Calculated properties

Na4AgAu3Te2Se2 (No. 42) by DFT-PBE (remark: doubtful: it includes the strain energy of another functional's geometry) → energy of mixing from Na2Ag2TeSe and Na2Au2TeSe in the P4mm structure -7.625 meV/atom